Calculated properties

Within G0W0@ωB97X-D3(BJ)//ωB97X-D3(BJ), gaseous SeH(NMe2) (name: (dimethylamido)hydridoselenium) is found to have a binding energy of occupied level 7 (counted from the highest, with levels of like energy grouped) of 15.6 eV, a binding energy of occupied level 8 (counted from the highest, with levels of like energy grouped) of 16.1 eV and a binding energy of occupied level 9 (counted from the highest, with levels of like energy grouped) of 19.8 eV.
Within G0W0@ωB97X-D3(BJ)//ωB97X-D3(BJ), gaseous Mo(O)Et (name: ethyloxomolybdenum) (remark: not checked against measurements) is found to have a binding energy of occupied level 7 (counted from the highest, with levels of like energy grouped) of 12.1 eV, a binding energy of occupied level 8 (counted from the highest, with levels of like energy grouped) of 12.2 eV, a binding energy of occupied level 9 (counted from the highest, with levels of like energy grouped) of 12.5 eV, a binding energy of occupied level 10 (counted from the highest, with levels of like energy grouped) of 12.5 eV, a binding energy of occupied level 11 (counted from the highest, with levels of like energy grouped) of 13.3 eV and a binding energy of occupied level 12 (counted from the highest, with levels of like energy grouped) of 14.1 eV.
gaseous HfMeCl2 (name: dichloro(methyl)hafnium) was studied in G0W0@ωB97X-D3(BJ)//ωB97X-D3(BJ) (remark: not checked against measurements), where its binding energy of occupied level 7 (counted from the highest, with levels of like energy grouped) equals 14.2 eV, its binding energy of occupied level 8 (counted from the highest, with levels of like energy grouped) equals 22.0 eV and its binding energy of occupied level 9 (counted from the highest, with levels of like energy grouped) equals 24.6 eV.
Within G0W0@ωB97X-D3(BJ)//ωB97X-D3(BJ), gaseous GaHMe (name: hydrido(methyl)gallium) (remark: not checked against measurements) is found to have a binding energy of occupied level 7 (counted from the highest, with levels of like energy grouped) of 14.6 eV, a binding energy of occupied level 8 (counted from the highest, with levels of like energy grouped) of 22.2 eV and a binding energy of occupied level 9 (counted from the highest, with levels of like energy grouped) of 26.1 eV.
Within G0W0@ωB97X-D3(BJ)//ωB97X-D3(BJ), gaseous CoCp(SMe2) (name: (cyclopentadienyl)(dimethyl sulfide)cobalt) (remark: not checked against measurements) is found to have a binding energy of occupied level 7 (counted from the highest, with levels of like energy grouped) of 8.1 eV, a binding energy of occupied level 8 (counted from the highest, with levels of like energy grouped) of 8.2 eV, a binding energy of occupied level 9 (counted from the highest, with levels of like energy grouped) of 9.1 eV, a binding energy of occupied level 10 (counted from the highest, with levels of like energy grouped) of 9.4 eV, a binding energy of occupied level 11 (counted from the highest, with levels of like energy grouped) of 10.0 eV and a binding energy of occupied level 12 (counted from the highest, with levels of like energy grouped) of 10.2 eV.
Within G0W0@ωB97X-D3(BJ)//ωB97X-D3(BJ), gaseous Co(CO)2(NO)(OH2) (name: aquadicarbonyl(nitrosyl)cobalt) (remark: not checked against measurements; spin-contaminated) is found to have a binding energy of occupied level 7 (counted from the highest, with levels of like energy grouped) of 9.4 eV, a binding energy of occupied level 8 (counted from the highest, with levels of like energy grouped) of 9.6 eV, a binding energy of occupied level 9 (counted from the highest, with levels of like energy grouped) of 14.2 eV, a binding energy of occupied level 10 (counted from the highest, with levels of like energy grouped) of 14.2 eV, a binding energy of occupied level 11 (counted from the highest, with levels of like energy grouped) of 14.7 eV and a binding energy of occupied level 12 (counted from the highest, with levels of like energy grouped) of 14.9 eV.
gaseous POCl3 (name: phosphoryl chloride) was studied in G0W0@ωB97X-D3(BJ)//ωB97X-D3(BJ), where its binding energy of occupied level 7 (counted from the highest, with levels of like energy grouped) equals 16.7 eV and its binding energy of occupied level 8 (counted from the highest, with levels of like energy grouped) equals 19.9 eV.
gaseous IrH(CO)4 (name: tetracarbonylhydridoiridium) was studied in G0W0@ωB97X-D3(BJ)//ωB97X-D3(BJ) (remark: not checked against measurements), where its binding energy of occupied level 7 (counted from the highest, with levels of like energy grouped) equals 16.8 eV, its binding energy of occupied level 8 (counted from the highest, with levels of like energy grouped) equals 17.4 eV, its binding energy of occupied level 9 (counted from the highest, with levels of like energy grouped) equals 19.3 eV, its binding energy of occupied level 10 (counted from the highest, with levels of like energy grouped) equals 20.0 eV and its binding energy of occupied level 11 (counted from the highest, with levels of like energy grouped) equals 35.3 eV.
Within G0W0@ωB97X-D3(BJ)//ωB97X-D3(BJ), gaseous SiF3(OPh) (name: trifluoro(phenoxy)silane) is found to have a binding energy of occupied level 7 (counted from the highest, with levels of like energy grouped) of 15.0 eV, a binding energy of occupied level 8 (counted from the highest, with levels of like energy grouped) of 15.0 eV, a binding energy of occupied level 9 (counted from the highest, with levels of like energy grouped) of 15.6 eV, a binding energy of occupied level 10 (counted from the highest, with levels of like energy grouped) of 15.8 eV, a binding energy of occupied level 11 (counted from the highest, with levels of like energy grouped) of 16.1 eV and a binding energy of occupied level 12 (counted from the highest, with levels of like energy grouped) of 16.3 eV.
gaseous Hf(SiMe3)(OMe)3 (name: trimethoxo(trimethylsilyl)hafnium) was studied in G0W0@ωB97X-D3(BJ)//ωB97X-D3(BJ) (remark: not checked against measurements), where its binding energy of occupied level 7 (counted from the highest, with levels of like energy grouped) equals 13.8 eV, its binding energy of occupied level 8 (counted from the highest, with levels of like energy grouped) equals 14.8 eV, its binding energy of occupied level 9 (counted from the highest, with levels of like energy grouped) equals 15.2 eV, its binding energy of occupied level 10 (counted from the highest, with levels of like energy grouped) equals 15.4 eV, its binding energy of occupied level 11 (counted from the highest, with levels of like energy grouped) equals 15.5 eV and its binding energy of occupied level 12 (counted from the highest, with levels of like energy grouped) equals 15.8 eV.
Within G0W0@ωB97X-D3(BJ)//ωB97X-D3(BJ), gaseous CoCp(CO)(thf) (name: carbonyl(cyclopentadienyl)(tetrahydrofuran)cobalt) (remark: not checked against measurements; a ground state's spin is unsure) is found to have a binding energy of occupied level 7 (counted from the highest, with levels of like energy grouped) of 8.2 eV, a binding energy of occupied level 8 (counted from the highest, with levels of like energy grouped) of 8.2 eV, a binding energy of occupied level 9 (counted from the highest, with levels of like energy grouped) of 8.7 eV, a binding energy of occupied level 10 (counted from the highest, with levels of like energy grouped) of 9.7 eV, a binding energy of occupied level 11 (counted from the highest, with levels of like energy grouped) of 10.0 eV and a binding energy of occupied level 12 (counted from the highest, with levels of like energy grouped) of 10.4 eV.
Within G0W0@ωB97X-D3(BJ)//ωB97X-D3(BJ), gaseous ZrH3(SH) (name: trihydrido(sulfanyl)zirconium) (remark: not checked against measurements) is found to have a binding energy of occupied level 7 (counted from the highest, with levels of like energy grouped) of 37.9 eV.
gaseous MoCpMe2 (name: (cyclopentadienyl)dimethylmolybdenum) was studied in G0W0@ωB97X-D3(BJ)//ωB97X-D3(BJ) (remark: not checked against measurements; a ground state's spin is unsure), where its binding energy of occupied level 7 (counted from the highest, with levels of like energy grouped) equals 9.7 eV, its binding energy of occupied level 8 (counted from the highest, with levels of like energy grouped) equals 9.8 eV, its binding energy of occupied level 9 (counted from the highest, with levels of like energy grouped) equals 10.1 eV, its binding energy of occupied level 10 (counted from the highest, with levels of like energy grouped) equals 10.6 eV, its binding energy of occupied level 11 (counted from the highest, with levels of like energy grouped) equals 12.6 eV and its binding energy of occupied level 12 (counted from the highest, with levels of like energy grouped) equals 13.0 eV.
gaseous NbOF (name: fluorooxoniobium) was studied in G0W0@ωB97X-D3(BJ)//ωB97X-D3(BJ) (remark: not checked against measurements), where its binding energy of occupied level 7 (counted from the highest, with levels of like energy grouped) equals 14.7 eV, its binding energy of occupied level 8 (counted from the highest, with levels of like energy grouped) equals 15.2 eV, its binding energy of occupied level 9 (counted from the highest, with levels of like energy grouped) equals 27.1 eV and its binding energy of occupied level 10 (counted from the highest, with levels of like energy grouped) equals 34.9 eV.
gaseous IrCp(vtms)(CO) (name: carbonyl(cyclopentadienyl)(vinyltrimethylsilane)iridium) was studied in G0W0@ωB97X-D3(BJ)//ωB97X-D3(BJ) (remark: not checked against measurements), where its binding energy of occupied level 7 (counted from the highest, with levels of like energy grouped) equals 10.7 eV, its binding energy of occupied level 8 (counted from the highest, with levels of like energy grouped) equals 10.8 eV, its binding energy of occupied level 9 (counted from the highest, with levels of like energy grouped) equals 11.2 eV, its binding energy of occupied level 10 (counted from the highest, with levels of like energy grouped) equals 13.4 eV, its binding energy of occupied level 11 (counted from the highest, with levels of like energy grouped) equals 13.6 eV and its binding energy of occupied level 12 (counted from the highest, with levels of like energy grouped) equals 13.7 eV.
gaseous IrCp(NCMe) (name: (acetonitrile)(cyclopentadienyl)iridium) was studied in G0W0@ωB97X-D3(BJ)//ωB97X-D3(BJ) (remark: not checked against measurements), where its binding energy of occupied level 7 (counted from the highest, with levels of like energy grouped) equals 12.1 eV, its binding energy of occupied level 8 (counted from the highest, with levels of like energy grouped) equals 13.6 eV, its binding energy of occupied level 9 (counted from the highest, with levels of like energy grouped) equals 14.3 eV, its binding energy of occupied level 10 (counted from the highest, with levels of like energy grouped) equals 14.4 eV, its binding energy of occupied level 11 (counted from the highest, with levels of like energy grouped) equals 14.7 eV and its binding energy of occupied level 12 (counted from the highest, with levels of like energy grouped) equals 14.8 eV.
gaseous Nb(OMe) (name: methoxoniobium) was studied in G0W0@ωB97X-D3(BJ)//ωB97X-D3(BJ) (remark: not checked against measurements), where its binding energy of occupied level 7 (counted from the highest, with levels of like energy grouped) equals 15.3 eV, its binding energy of occupied level 8 (counted from the highest, with levels of like energy grouped) equals 15.5 eV, its binding energy of occupied level 9 (counted from the highest, with levels of like energy grouped) equals 21.8 eV, its binding energy of occupied level 10 (counted from the highest, with levels of like energy grouped) equals 29.8 eV, its binding energy of occupied level 11 (counted from the highest, with levels of like energy grouped) equals 37.8 eV and its binding energy of occupied level 12 (counted from the highest, with levels of like energy grouped) equals 39.3 eV.
Within G0W0@ωB97X-D3(BJ)//ωB97X-D3(BJ), gaseous SnH2Ph (name: dihydrido(phenyl)tin) (remark: not checked against measurements) is found to have a binding energy of occupied level 7 (counted from the highest, with levels of like energy grouped) of 11.7 eV, a binding energy of occupied level 8 (counted from the highest, with levels of like energy grouped) of 12.3 eV, a binding energy of occupied level 9 (counted from the highest, with levels of like energy grouped) of 12.7 eV, a binding energy of occupied level 10 (counted from the highest, with levels of like energy grouped) of 13.4 eV, a binding energy of occupied level 11 (counted from the highest, with levels of like energy grouped) of 14.6 eV and a binding energy of occupied level 12 (counted from the highest, with levels of like energy grouped) of 15.0 eV.
gaseous AlMeI (name: iodo(methyl)aluminium) was studied in G0W0@ωB97X-D3(BJ)//ωB97X-D3(BJ) (remark: not checked against measurements), where its binding energy of occupied level 7 (counted from the highest, with levels of like energy grouped) equals 13.5 eV, its binding energy of occupied level 8 (counted from the highest, with levels of like energy grouped) equals 14.4 eV, its binding energy of occupied level 9 (counted from the highest, with levels of like energy grouped) equals 21.0 eV and its binding energy of occupied level 10 (counted from the highest, with levels of like energy grouped) equals 22.1 eV.
Within G0W0@ωB97X-D3(BJ)//ωB97X-D3(BJ), gaseous TaCl5(NH3) (name: amminepentachlorotantalum) (remark: not checked against measurements) is found to have a binding energy of occupied level 7 (counted from the highest, with levels of like energy grouped) of 13.5 eV, a binding energy of occupied level 8 (counted from the highest, with levels of like energy grouped) of 14.0 eV, a binding energy of occupied level 9 (counted from the highest, with levels of like energy grouped) of 14.3 eV, a binding energy of occupied level 10 (counted from the highest, with levels of like energy grouped) of 15.4 eV, a binding energy of occupied level 11 (counted from the highest, with levels of like energy grouped) of 18.9 eV and a binding energy of occupied level 12 (counted from the highest, with levels of like energy grouped) of 24.6 eV.
gaseous WF2Cl3 (name: trichlorodifluorotungsten) was studied in G0W0@ωB97X-D3(BJ)//ωB97X-D3(BJ) (remark: not checked against measurements), where its binding energy of occupied level 7 (counted from the highest, with levels of like energy grouped) equals 13.4 eV, its binding energy of occupied level 8 (counted from the highest, with levels of like energy grouped) equals 13.9 eV, its binding energy of occupied level 9 (counted from the highest, with levels of like energy grouped) equals 14.6 eV, its binding energy of occupied level 10 (counted from the highest, with levels of like energy grouped) equals 14.8 eV, its binding energy of occupied level 11 (counted from the highest, with levels of like energy grouped) equals 15.0 eV and its binding energy of occupied level 12 (counted from the highest, with levels of like energy grouped) equals 16.5 eV.
gaseous MnCp(CO)(CNMe) (name: carbonyl(cyclopentadienyl)(methyl isocyanide)manganese) was studied in G0W0@ωB97X-D3(BJ)//ωB97X-D3(BJ) (remark: not checked against measurements; a ground state's spin is unsure), where its binding energy of occupied level 7 (counted from the highest, with levels of like energy grouped) equals 8.8 eV, its binding energy of occupied level 8 (counted from the highest, with levels of like energy grouped) equals 9.2 eV, its binding energy of occupied level 9 (counted from the highest, with levels of like energy grouped) equals 12.6 eV, its binding energy of occupied level 10 (counted from the highest, with levels of like energy grouped) equals 12.7 eV, its binding energy of occupied level 11 (counted from the highest, with levels of like energy grouped) equals 13.0 eV and its binding energy of occupied level 12 (counted from the highest, with levels of like energy grouped) equals 13.5 eV.
Within G0W0@ωB97X-D3(BJ)//ωB97X-D3(BJ), gaseous CF3CH2CF3 (name: 1,1,1,3,3,3-hexafluoropropane) is found to have a binding energy of occupied level 7 (counted from the highest, with levels of like energy grouped) of 16.9 eV, a binding energy of occupied level 8 (counted from the highest, with levels of like energy grouped) of 17.3 eV, a binding energy of occupied level 9 (counted from the highest, with levels of like energy grouped) of 17.7 eV and a binding energy of occupied level 10 (counted from the highest, with levels of like energy grouped) of 18.8 eV.
Within G0W0@ωB97X-D3(BJ)//ωB97X-D3(BJ), gaseous AlH(NCO) (name: hydrido(isocyanato)aluminium) (remark: not checked against measurements) is found to have a binding energy of occupied level 7 (counted from the highest, with levels of like energy grouped) of 17.1 eV, a binding energy of occupied level 8 (counted from the highest, with levels of like energy grouped) of 18.4 eV, a binding energy of occupied level 9 (counted from the highest, with levels of like energy grouped) of 28.7 eV and a binding energy of occupied level 10 (counted from the highest, with levels of like energy grouped) of 33.8 eV.